Within DFT (r2SCAN), O on P's site next to O on P's site in zinc-blende InP (space group F-43m) (charge 0, C2v symmetry, local vibrational mode: the 4th highest of 5, shared by the defect's O and O) is found to have a Δω_harm (¹⁶O → ¹⁸O at both defect O atoms) of -17.8 cm⁻¹. O vacancy near the amorphous HfO2/amorphous Al2O3 interface (distance to interface 1 = 3.0 Å, in a-HfO2, Hf coordination number 3) was studied in hybrid DFT (HSE06) (remark: one site in one model; not converged with the cell's size; a lower structure may be missing; this method missed its lab check; includes rebonding), where its ΔQ (+2/0) equals 27.9 amu^½ Å. An O atom (bonded to 2 Si of the surface) of reacted N2O (split into N2 (with no bond to the surface) and O (on Si)) on (2×1)-reconstructed Si0.5Ge0.5(100) with each dimer atom capped by a single Cl (surface concentration Γ = 0.82 nm⁻²) was studied in r2SCAN on r2SCAN+rVV10 geometries (remark: one random arrangement of the alloy; other products may be lower), where its Bader effective charge of oxygen in the ground state equals -1.64 e, its final-state Bader charge of O, including the core-hole charge equals -0.97 e and its change in adsorbate Bader electron population from the ground state to the core-hole state (overestimates electron transfer) equals 0.33. the aqueous reaction HF + Si(OH)3(SiH(SiH3)2) → SiF(OH)3 + SiH2(SiH3)2 (undissociated molecules at 1 mol/L in pure water, no explicit solvent) was studied in LC-ωPBE-D3(BJ)/SMD//B3LYP-D4 (remark: checked against only a few measurements; the continuum hydrates HF too weakly), where its free energy of reaction ΔGr (T = 25 °C) equals -138.5 kJ/mol. Within DFT-PBEsol, the band of the Ga-N stretch of NH2 bonded to Ga (4 modes per cell) at the reacting site before the step N-H* + HfCl4 → N-HfCl3* + HCl on saturated GaN(10-10) with one Ga–NH2 bond per topmost Ga and one N–H bond per topmost N (1.0 nm² surface cell) (remark: not checked against measurements) is found to have an infrared intensity per cell for polarization perpendicular to the surface of 58 km/mol. Si–Ge bond scission in aqueous SiH2(OH)-GeH3, a molecular model of SiGe, by H2O with the aid of H3PO4 (3 additional explicit water molecules, 1 M etchant, direct pathway without adduct formation) was studied in ωB97M-V/C-PCM//B3LYP-D4 (remark: this method missed its lab check; the change with temperature is unreliable; ωB97M-V's barriers for Ge and SiGe are far above those from measured etch rates), where its log10 of the reaction rate per bond in 1/s from the Eyring equation at 80 °C with 1 M etchant equals -4.4 and its log10 of the reaction rate per bond in 1/s from the Eyring equation at 160 °C with 1 M etchant equals -2.9. Within RPBE, Ir-doped Σ19 (116)[1-10] symmetric tilt grain boundary in bcc Mo (0.61 nm² per solute atom) (remark: only its sign in r2SCAN was checked against measurements) is found to have a Δ(2γ_int) per solute atom in the Rice-Wang model, solute at its most stable site on either fracture surface (negative = embrittling) of 0.26 eV. Al(C2H5)3Cl* → Al(C2H5)3* + Cl* on θ-CuAl2(101) (Al/Cu-terminated) was studied in harmonic transition-state theory on rev-vdW-DF2 (remark: this method missed its lab check on barriers; only an estimate, as no saddle converged), where its log10 of the forward rate constant in s⁻¹ at 200 °C equals 9.6, its log10 of the forward rate constant in s⁻¹ at 300 °C equals 10.2, its log10 of the forward rate constant in s⁻¹ at 400 °C equals 10.5 and its log10(k_rev/s⁻¹) at 300 °C, per site at unit coverages equals 7.4.